First-principles data

Formula; Symmetry; System; Method; Valence band maximum below the vacuum level [eV]
ZrSn2Se6; R-3; sheet, 3 layers; r2SCAN+D3(BJ); 6.4